First-principles data

We ran r2SCAN on LiMnMoO4F in C2/c and found that its max. atomic moment is 4.11 Bohr magnetons, its net magnetization is 0.00 T and its energy of the lowest non-ferromagnetic order relative to the ferromagnetic state is -35 meV per magnetic atom.
We ran r2SCAN on SrLa₄Ni₂N₅ in I4/mmm (remark: the magnetic order is undecided) and found that its max. atomic moment is 0.36 Bohr magnetons, its net magnetization is 0.06 T, its magnitude of the spin polarisation of the Fermi-level density of states is 94 % and its energy of the lowest non-ferromagnetic order relative to the ferromagnetic state is -1 meV per magnetic atom.